compound & system & functional & remark & result \\
\hline
a free-standing (101) film of 10 cation layers cut from polar orthorhombic (Pca21) Hf0.5Zr0.5O2 & polar axis c, Hf and Zr in alternate planes, bare & one-shot HSE06 on r2SCAN+rVV10 orbitals and geometries & not checked against measurements; the k-mesh can miss a band edge & ionization energy at the positive polar face 4.71 eV; ionisation potential at the negatively polarised face 7.47 eV; EA of the positively polarized surface 1.45 eV; electron affinity (EA) on the face with negative polarisation charge 4.21 eV; theoretical band gap (counting any surface states) 3.26 eV \\
isolated slab with 8 metal-atom layers built from bulk non-polar Pbcn HfO$_{2}$ in the (101) orientation & Miller indices referred to a 4.9 × 5.7 × 5.2 Å cell, clean surface & one-shot HSE06 on r2SCAN+rVV10 orbitals and geometries & not checked against measurements; the k-mesh can miss a band edge & average ionization potential of the two surfaces 7.56 eV; electron affinity averaged over both surfaces 1.99 eV; theoretical band gap (counting any surface states) 5.57 eV \\
slab model of the tetragonal ZrO$_{2}$ (101) surface (P42/nmc, free-standing, 8 cation layers) & 4 O removed from each face of the 45 Å² slab cell with 2 F added for each one, indexed using cell edges of 3.6, 3.6 and 5.2 Å & one-shot HSE06 on r2SCAN+rVV10 orbitals and geometries & not checked against measurements; it may have no barrier to the lower form; only metastable; the k-mesh can miss a band edge & ionization potential (IP) at the face with the higher vacuum level 9.95 eV; ionization potential (IP) at the face with the lower vacuum level 9.92 eV; electron affinity referenced to the higher of the slab's two vacuum levels 4.27 eV; electron affinity (EA) on the lower-vacuum-level side 4.25 eV; theoretical band gap (counting any surface states) 5.67 eV \\